DFT results

Q: What does PBEsol on rescaled r2SCAN geometries give for one additional O atom incorporated in an amorphous Ta50C25N25 matrix (one simulation box, energy maximum along the lowest-barrier percolating route, surrounded by Ta at 1.94, 2.16 and 2.17 Å, before zero-point correction) (remark: not checked against measurements; for H in metallic glasses such barriers are mostly above the measured ones; a learned potential made the glass)?
A: The permeation activation energy (per atom, referenced to gas-phase triplet O2) is -1.54 eV.

Task: estimate the r2SCAN result for a Zn atom (bonded to 3 O and 1 H; to 4 O without the defect; 1.72 Å from the defect) at an O vacancy holding one H (charge +1; as H on metal; the missing O was bonded to 2 Ga and 2 Zn; nearest metals Zn at 1.7 Å, Ga at 1.7 Å, Ga at 2.3 Å, Zn at 2.6 Å and Zn at 3.6 Å) in amorphous InGaZnO4 (a-InGaZnO4) (remark: such values missed their lab check; a learned potential made the glass).
Answer: C_Q(⁶⁷Zn) 30.0 MHz and quadrupolar asymmetry parameter η_Q 0.70

Task: estimate the transition-state theory on ωB97M-V//r2SCAN+rVV10 result for the reaction O-[C3H9Si]* + AlMe3 → O-AlMe2* + [C3H9Si]Me (AlMe3 = trimethylaluminium) at a full inhibitor layer of (dimethylamino)trimethylsilane (bound by SiMe3(NMe2) + H* → SiC3H9* + C2H7N; 2.8 per nm²) on non-crystalline SiO2 with 4.1 surface OH groups per square nanometer (surface cell area 1.45 nm², p = 10 Pa) (remark: not checked against measurements; one patch of a glass that a learned potential made; the slab has a lower form; with estimated vibrations).
Answer: log10 of the site-normalised net rate (s⁻¹) at 150 °C, parallel reactions not considered -17.2, log10 of the site-normalised net rate (s⁻¹) at 250 °C, parallel reactions not considered -14.6 and log10 of the site-normalised net rate (s⁻¹) at 350 °C, parallel reactions not considered -12.8

Q: What does r2SCAN + T-matrix and Boltzmann transport give for a hydrogen-on-carbon substitution in β-carborundum (neutral, off-center H, 1 unpaired electron, defect concentration 1×10²⁰ cm⁻³, 300 K, RTA) (remark: this method missed its lab check; leaves out scattering by the defect's spin or reorientation; may not be converged in the phonon mesh)?
A: The phonon frequency at 50% thermal conductivity accumulation is 1.9 THz and the MFP below which phonons contribute 50% of the lattice thermal conductivity is 3700 nm.

Q: What does r2SCAN give for a self-supporting film (orientation (110), thickness 0.44 nm) of gold (Fm-3m) (thickness of 3 atomic planes)?
A: The relaxed interlayer spacing d_1,2 (layers numbered from the top) is 1.397 angstrom and the relaxed interlayer spacing d_2,3 (layers numbered from the top) is 1.397 angstrom.

Q: What does HSE06 give for an O vacancy in a sandwich of amorphous Al2O3 between TaN(001) electrodes (distance to the outermost electrode plane 5.2 Å, interface 1, in am-Al2O3, coordination 3 Al, sheet density 8.0×10¹³ cm⁻²) (remark: one site in one model; includes a wider rearrangement of the stack; not checked against measurements)?
A: The formation energy at the metal gate Fermi level, chemical potential from O2 molecules is 5.06 eV and the energy to move O from this site to the nearer interface (negative if favorable) is 0.02 eV.

Task: estimate the harmonic transition-state theory on optB88-vdW//rev-vdW-DF2 result for the elementary step CH2CHCHCH2* + * → CH2CHCHCH* + H* on C54-TiSi2(111) with Si termination (remark: the same calculation in rev-vdW-DF2 missed its lab check on barriers).
Answer: base-10 logarithm of the forward reaction rate constant in s⁻¹ at 200 °C 3.1, base-10 logarithm of the forward reaction rate constant in s⁻¹ at 300 °C 4.8, base-10 logarithm of the forward reaction rate constant in s⁻¹ at 400 °C 6.0 and log10 of the reactive sticking probability at 300 °C -3.0

Q: What does DD-RSH-CAM give for B on N's site in Si2CN4 (Aea2) (on the 8b site with 1 C neighbours at a mean 1.21 Å)?
A: The highest thermodynamically stable charge state is 2 e.

Q: What does r2SCAN+rVV10//rev-vdW-DF2 give for the reaction N(CH3)2* + NH3* → HN(CH3)2* + NH2* on Mo/N-terminated β-Mo2N(001) (remark: not checked against measurements; the program warned about an electronic state)?
A: The Δ_rE for separately adsorbed species is -0.19 eV.

Q: What does r2SCAN give for an ordered alloy with selenium at a site fraction x = 1/16 on the silicon sublattice of elemental silicon (Fd-3m) (neutral Si15Se supercell, space group F-43m, uniaxial tension along [111], all other stress components relaxed) (remark: not checked against measurements; the structure may change to another form before the highest stress; earlier instabilities weren't tested)?
A: The ideal tensile strength (ITS, first local maximum in true stress) is 16.6 GPa, the critical engineering strain ε_c at peak tensile stress is 17.5 % and the relative change in theoretical tensile strength σ_th vs. the pure host is -22.5 %.

Q: What does rev-vdW-DF2 give for SiI transfer from adsorbed cyclo[CH(SiI)CHCHCHCH] to the Si-terminated (011) surface of MnP-type RhSi (indexed with b < a < c) to leave adsorbed Cp (remark: not checked against measurements)?
A: The Δ_rE for separately adsorbed species is 0.67 eV.

Q: What does PBEsol ΔSCF on r2SCAN+rVV10 geometries give for an F atom (bonded to C; one of 2 alike) of intact adsorbed CF2 on pristine Rh(111) (adsorbed at an areal density of 1.01/nm²) (remark: not checked against measurements)?
A: The ΔE_B(F 1s) relative to C-bonded F in CF2 gas with the surface's pre-adsorption work function added is -4.72 eV.